First-principles data

beta-AuTi3 (Pm-3n, #223), Au-site Li (LiAu), 1 in 8; DFT-PBEsol; D(E) averaged from about 0.4 eV below to about 0.4 eV above E_F 1.142 states/eV per atom
PbSnSSe (R3m), (11-20) surface, 4.2 Å film; DFT-PBEsol; surface formation energy 0.23 J/m^2
HfSe4Zr (C2/m, #12), free-standing 2D crystal, 2 layers; PBE+D3(BJ); cleaving energy 0.46 J/m^2
I2Sr (Pnma, #62), (100) slab, 12.6 Å film; HSE06@PBE; calculated minimum vertical band gap 4.790 eV
Cu4KS3 (P4/mmm, #123), neutral Cu vacancy (VCu), 32-atom cell; vdW-DF2 (remark: doubtful); D(E) averaged from about 0.4 eV below to about 0.4 eV above E_F 0.474 states/eV per atom
BiSbTe3 (C2/m, #12); PBE+D3(BJ); a-axis length 20.21 Å; lattice parameter b 4.325 Å; cell length c 7.505 Å; theoretical density 7.277 g/cc; mean nearest-neighbor separation 3.044 Å; β angle of the conventional unit cell 97.06 deg
alpha-Ga2O3 (R-3c), (0001) surface, 4.5 Å film; HSE06@PBE; ionisation energy 7.34 eV
Li2GeO3 (Cmc21), (110) surface, 14.3 Å film; DFT-PBEsol; ionisation energy 6.03 eV
zinc-blende HgTe, (110) slab, 13.8 Å film; DFT-HSE06; EA 4.37 eV [expt.: HgTe (F-43m): electron affinity = 5.5 eV]
GeSi7 (Cm, #8), Ge-site As (AsGe), 1 in 4; DFT-PBEsol; a-axis length 14.31 Å; lattice parameter b 3.858 Å; cell length c 6.688 Å; average bond length at the dopant site (4 nearest neighbors) 2.427 Å; volume change per atom -0.162 %
MoNb (P2/m, #10), (100) slab, 3.7 Å film; DFT-PBEsol; surface formation energy 3.04 J/m^2
corundum-type In2O3 (R-3c); DFT-r2SCAN; G_VRH 68.58 GPa; E_VRH 182.1 GPa; elastic stiffness c11 298.8 GPa; elastic stiffness c12 157.6 GPa; elastic stiffness c13 119.3 GPa; elastic stiffness c33 226.8 GPa [expt.: In2O3 (phase not stated): Young's modulus = 160.03 GPa (film, 298 K, crystallised by plasma bombardment at -800 V bias, on glass, 30 nm indentation depth, nanoindentation)]